tetragonal MgF₂, C at an interstitial site (Cᵢ) by DD-RSH-CAM (remark: a lower state may be missing; this method missed its lab check) => highest stable charge 4 e, lowest stable charge -4 e
alpha-GeTe, Cu at an interstitial site (Cuᵢ) by DD-RSH-CAM (remark: a lower state may be missing; this method missed its lab check) => highest stable charge 1 e, lowest stable charge 0.00 e
Al1 Sb1 in F-43m, Ni at an interstitial site (Niᵢ) by r²SCAN+rVV10 with HSE06 band edges (remark: a lower state may be missing) => highest stable charge 1 e
ordered Ga₀.₁₂₅Al₀.₈₇₅N in Cm, Mg at the Al position (MgAl), an ordered alloy, on the 2a site with 4 N neighbours at a mean 1.90 Å by HSE06 (remark: a further charge may be stable; not checked against measurements) => highest stable charge 0.00 e, lowest stable charge -1 e
molybdenite (MoS₂) in P6₃/mmc, Sb at the Mo position (SbMo) by r²SCAN+rVV10 with HSE06 band edges (remark: this method missed its lab check) => highest stable charge 0.00 e, lowest stable charge -1 e
ordered Ga₀.₂₅Al₀.₇₅P in P-43m, Bi at the P position (BiP), an ordered alloy by DD-RSH-CAM => highest stable charge 1 e, lowest stable charge 0.00 e
zinc blende CdS in F-43m, Er at the Cd position (ErCd) by r²SCAN with HSE06 band edges (remark: a further charge may be stable; this method missed its lab check) => highest stable charge 1 e, lowest stable charge 0.00 e
α-Ga₂O₃ in R-3c, B at an interstitial site (Bᵢ) by HSE06 (remark: a lower state may be missing; this method missed its lab check) => highest stable charge 3 e, lowest stable charge 0.00 e
α-Al₂O₃, Si at the O position (SiO) by HSE06 => highest stable charge 6 e, lowest stable charge -2 e
CuAu-ordered Ga₀.₅Al₀.₅As, Ta at the Ga position (TaGa), an ordered alloy by HSE06 (remark: a charge may not be stable) => highest stable charge 2 e
B4 C1 in Cm, Si at an interstitial site (Siᵢ) by HSE06 (remark: a lower state may be missing; this method missed its lab check) => highest stable charge 4 e
HfZrO4 in P-1, Cu on Hf's site, an ordered alloy by r²SCAN with HSE06 band edges (remark: the carriers may be the host's own; a charge may not be stable; this method missed its lab check) => highest stable charge 3 e
zinc-blende ZnSe in F-43m, interstitial Cu by HSE06 (remark: a lower state may be missing; this method missed its lab check) => highest stable charge 1 e, lowest stable charge 0.00 e
3C-SiC in F-43m, Co on C's site by DD-RSH-CAM (remark: a lower state may be missing; a further charge may be stable; this method missed its lab check) => highest stable charge 3 e
ordered Ge₀.₂₅Si₀.₇₅ in P-4m2, Mn at an interstitial site (Mnᵢ), an ordered alloy by r²SCAN with HSE06 band edges (remark: a lower state may be missing; a charge may not be stable; this method missed its lab check) => highest stable charge 2 e
wurtzite AlN, Y at the Al position (YAl) by r²SCAN with HSE06 band edges => highest stable charge 1 e, lowest stable charge 0.00 e